Simulation summary

V4ZnC2As [#187] by HSE06 hybrid DFT (remark: without LO-TO splitting) => maximum zone-center phonon frequency (no LO-TO splitting) 689 cm^-1
tantala [#139] by DFT (PBEsol) (remark: without LO-TO splitting) => maximum zone-center phonon frequency (no LO-TO splitting) 1044 cm^-1
Sr2In6Cd [P-3m1] by MACE-MPA-0 (machine-learned potential) (remark: without LO-TO splitting) => maximum zone-center phonon frequency (no LO-TO splitting) 128 cm^-1
SrGaSiH [#156], -2.4% biaxial strain in the (10-10) plane by HSE06 hybrid DFT (remark: without LO-TO splitting) => maximum zone-center phonon frequency (no LO-TO splitting) 1183 cm^-1
MgAgZn2S4 [Ama2] by DFT (PBEsol) (remark: without LO-TO splitting) => maximum zone-center phonon frequency (no LO-TO splitting) 353 cm^-1
TaCoSn [#189] by PET-OMat-S (machine-learned potential) (remark: without LO-TO splitting) => maximum zone-center phonon frequency (no LO-TO splitting) 272 cm^-1
Pd3AgSn2Sb6 [#148] by MACE-MPA-0 (machine-learned potential) (remark: without LO-TO splitting) => maximum zone-center phonon frequency (no LO-TO splitting) 173 cm^-1
Ba2CoZnO2S2 [#156] by CHGNet 0.3.0 (machine-learned potential) (remark: without LO-TO splitting) => maximum zone-center phonon frequency (no LO-TO splitting) 548 cm^-1
LiB [P63/mmc] by DFT (PBEsol) (remark: without LO-TO splitting) => maximum zone-center phonon frequency (no LO-TO splitting) 1407 cm^-1
FeCuNi3 [Imm2] by PET-OMat-S (machine-learned potential) (remark: without LO-TO splitting) => maximum zone-center phonon frequency (no LO-TO splitting) 266 cm^-1
FeCu7 [#225] by HISS (remark: not the ground state; without LO-TO splitting) => maximum zone-center phonon frequency (no LO-TO splitting) 258 cm^-1
TaWGe [#189] by PET-OMat-S (machine-learned potential) (remark: without LO-TO splitting) => maximum zone-center phonon frequency (no LO-TO splitting) 298 cm^-1